DFT results

Formula  Symmetry  Case  Theory  Remark  Surface energy γ [J/m²]
alpha-Ta5Si3(112) surface  I4/mcm, no. 140  -  r2SCAN+rVV10  -  2.70
half-Heusler TiNiSn(110) surface  -  ISPIN = 1  r2SCAN+rVV10  -  2.26
Ba7Bi3O2  I4/mmm  (110) surface  PBE  -  0.36
CsCl-type LaZn(211) surface  -  -  PBE  -  0.89
BaAuBi(210) surface  F-43m, no. 216  -  r2SCAN  perhaps lowered by a distortion  0.41
Na3TaI2F6(0001) surface  P-3, no. 147  -  r2SCAN+rVV10  -  0.31
Ir2Sb(211) surface  Fd-3m, no. 227  terminated at a different atomic plane  PBE  perhaps lowered by a distortion  0.18
ZrGeTe(001) surface  P4/nmm, no. 129  -  r2SCAN  -  0.07
Li2TiCl6(001) surface  C2/m, no. 12  -  r2SCAN+rVV10  -  0.10
CeNi2B2C  I4/mmm  (110) surface  r2SCAN  -  1.75
HfBePb(010) surface  Cmcm, no. 63  -  r2SCAN+rVV10  -  0.54
HfRh3B(110) surface  Pm-3m, no. 221  -  r2SCAN+rVV10  -  2.85
Mo2CBi2(0001) surface  P63/mmc, no. 194  -  r2SCAN  -  0.05
Lu3Zr(101) surface  I4/mmm, no. 139  -  PBE  -  1.24
Ba2Sc3Rh9(001) surface  P4/mmm, no. 123  terminated at a different atomic plane  r2SCAN  -  0.86
LiLa2Rh3  R-3m  (10-14) surface  r2SCAN  -  1.10